Computed values

Formula & Symmetry & Method & Atomic volume [Å3/atom] \\
\hline
KAg$_3$ZrS$_4$ & P$\bar{4}$3m & PBEsol & 26.1 \\